the gas-phase dissociative electron attachment e⁻ + AlCl(SMe) → AlCl + SMe⁻ by r2SCAN-D4//ωB97X-D3(BJ) (remark: not checked against measurements) → thermodynamic threshold energy at 0 K 0.34 eV
the gas-phase dissociative electron attachment e⁻ + CHClBrI → CHClBr + I⁻ by r2SCAN-D4//ωB97X-D3(BJ) (remark: not checked against measurements) → thermodynamic threshold energy at 0 K -1.29 eV
gas-phase dissociative ionization e⁻ + Pd(hfac)2 → Pd(hfac)⁺ + hfac + 2 e⁻, hfac: hexafluoroacetylacetonato by r2SCAN-D4//ωB97X-D3(BJ) (remark: not checked against measurements) → thermodynamic threshold energy at 0 K 12.29 eV
the gas-phase dissociative ionization e⁻ + CdBr → Cd⁺ + Br + 2 e⁻ by B2GP-PLYP-D3(BJ)//ωB97X-D3(BJ) (remark: not checked against measurements) → thermodynamic threshold energy at 0 K 10.29 eV
neutral loss of SH on electron ionization of gaseous Se(SH)₂ (products: Se(SH)⁺ + SH + 2 e⁻) by CCSD(T)//ωB97X-D3(BJ) (remark: not checked against measurements; a ground state's spin is unsure) → thermodynamic threshold energy at 0 K 11.23 eV
gas-phase dissociative ionization e⁻ + PH(tBu) → P(tBu)⁺ (rearranged) + H + 2 e⁻ by PBE0-D3(BJ)//ωB97X-D3(BJ) (remark: not checked against measurements) → thermodynamic threshold energy at 0 K 10.22 eV
gas-phase dissociative electron attachment e⁻ + ScCl2(SMe) → ScCl2 + SMe⁻ by B2GP-PLYP-D3(BJ)//ωB97X-D3(BJ) (remark: not checked against measurements) → thermodynamic threshold energy at 0 K 2.16 eV
gas-phase dissociative electron attachment e⁻ + MgH(OiPr) → Mg(OiPr)⁻ + H by ωB97M-V//ωB97X-D3(BJ) (remark: not checked against measurements) → thermodynamic threshold energy at 0 K 1.78 eV
gas-phase dissociative electron attachment e⁻ + CH2C≡CH → C2H⁻ + CH2, parent molecule: propargyl radical by r2SCAN-D4//ωB97X-D3(BJ) (remark: not checked against measurements) → thermodynamic threshold energy at 0 K 3.39 eV
gas-phase dissociative ionization e⁻ + InMeBr2 → InMeBr⁺ + Br + 2 e⁻ by r2SCAN-D4//ωB97X-D3(BJ) (remark: not checked against measurements) → thermodynamic threshold energy at 0 K 10.32 eV
the gas-phase ion-pair formation e⁻ + ZrCl3(OSiH3) → ZrCl3⁻ + SiH3O⁺ (rearranged) + e⁻ by PBE0-D3(BJ)//ωB97X-D3(BJ) (remark: not checked against measurements; a ground state's spin is unsure) → thermodynamic threshold energy at 0 K 10.54 eV
SiH(NiPr₂) + H⁺ + 2e⁻ channel in the electron ionization of gas-phase SiH₂(NiPr₂) by CCSD(T)//ωB97X-D3(BJ) (remark: not checked against measurements) → thermodynamic threshold energy at 0 K 15.69 eV
the gas-phase dissociative ionization e⁻ + Ga(NMe3) → Ga⁺ + NMe3 + 2 e⁻ by B2GP-PLYP-D3(BJ)//ωB97X-D3(BJ) (remark: not checked against measurements) → thermodynamic threshold energy at 0 K 6.51 eV
the gas-phase dissociative electron attachment e⁻ + n-C5H12 → CH3CH2CH2CH2CH2⁻ + H, parent molecule: pentane by r2SCAN-D4//ωB97X-D3(BJ) (remark: not checked against measurements) → thermodynamic threshold energy at 0 K 4.27 eV
gas-phase ion-pair formation e⁻ + BCl(OiPr) → B(OiPr)⁺ + Cl⁻ + e⁻ by CCSD(T)//ωB97X-D3(BJ) (remark: not checked against measurements) → thermodynamic threshold energy at 0 K 8.17 eV
gas-phase dissociative ionization e⁻ + SiMe3Cl → SiMe3 + Cl⁺ + 2 e⁻ by B2GP-PLYP-D3(BJ)//ωB97X-D3(BJ) (remark: not checked against measurements) → thermodynamic threshold energy at 0 K 17.88 eV